formula & space group & functional & result \\
\hline
Ti6PtSb2 & P-62m & r2SCAN & imaginary part of the interband dielectric function at 3 eV 19; imaginary part of the interband dielectric function at 5 eV 9.6 \\
Pd₁₂Y₃Sb & #123 & r2SCAN & imaginary part of the interband dielectric function at 3 eV 19; imaginary part of the interband dielectric function at 5 eV 9.2 \\
ZnCuPdMg & #216 & r2SCAN & imaginary part of the interband dielectric function at 0.5 eV 32; imaginary part of the interband dielectric function at 0.75 eV 7.5; imaginary part of the interband dielectric function at 1 eV 3.4; imaginary part of the interband dielectric function at 1.25 eV 1.8; imaginary part of the interband dielectric function at 1.5 eV 1.1; imaginary part of the interband dielectric function at 2 eV 0.78 \\
La2Rh4Ge3Bi & P-4m2 & r2SCAN & imaginary part of the interband dielectric function at 0.5 eV 48; imaginary part of the interband dielectric function at 0.75 eV 35; imaginary part of the interband dielectric function at 1 eV 36; imaginary part of the interband dielectric function at 1.25 eV 36; imaginary part of the interband dielectric function at 1.5 eV 22; imaginary part of the interband dielectric function at 2 eV 13 \\
Al₁₁PtCa & #12 & r2SCAN & imaginary part of the interband dielectric function at 3 eV 13; imaginary part of the interband dielectric function at 5 eV 4.1 \\
Bi₂AgBa₃O₉ & #164 & r2SCAN & imaginary part of the interband dielectric function at 0.5 eV 13; imaginary part of the interband dielectric function at 0.75 eV 21; imaginary part of the interband dielectric function at 1 eV 8.1; imaginary part of the interband dielectric function at 1.25 eV 4.1; imaginary part of the interband dielectric function at 1.5 eV 5.3; imaginary part of the interband dielectric function at 2 eV 4.7 \\
Hf3Rh2CuGaAl2 & Amm2 & r2SCAN & imaginary part of the interband dielectric function at 3 eV 16; imaginary part of the interband dielectric function at 5 eV 11 \\
Y₄CaSe₅ & #87 & r2SCAN & imaginary part of the interband dielectric function at 0.5 eV 53; imaginary part of the interband dielectric function at 0.75 eV 9.7; imaginary part of the interband dielectric function at 1 eV 4.0; imaginary part of the interband dielectric function at 1.25 eV 2.5; imaginary part of the interband dielectric function at 1.5 eV 1.8; imaginary part of the interband dielectric function at 2 eV 1.4 \\
SnCuRh₂ & #123 & r2SCAN & imaginary part of the interband dielectric function at 3 eV 13; imaginary part of the interband dielectric function at 5 eV 6.6 \\
Ga₄PtRh₅ & #123 & r2SCAN & imaginary part of the interband dielectric function at 0.5 eV 74; imaginary part of the interband dielectric function at 0.75 eV 48; imaginary part of the interband dielectric function at 1 eV 31; imaginary part of the interband dielectric function at 1.25 eV 29; imaginary part of the interband dielectric function at 1.5 eV 22; imaginary part of the interband dielectric function at 2 eV 20 \\
CuBaGe₂ & #166 & r2SCAN & imaginary part of the interband dielectric function at 0.5 eV 15; imaginary part of the interband dielectric function at 0.75 eV 18; imaginary part of the interband dielectric function at 1 eV 21; imaginary part of the interband dielectric function at 1.25 eV 25; imaginary part of the interband dielectric function at 1.5 eV 22; imaginary part of the interband dielectric function at 2 eV 17 \\
AlAg₈Mg₂ & #71 & r2SCAN & imaginary part of the interband dielectric function at 0.5 eV 81; imaginary part of the interband dielectric function at 0.75 eV 107; imaginary part of the interband dielectric function at 1 eV 59; imaginary part of the interband dielectric function at 1.25 eV 28; imaginary part of the interband dielectric function at 1.5 eV 14; imaginary part of the interband dielectric function at 2 eV 5.8 \\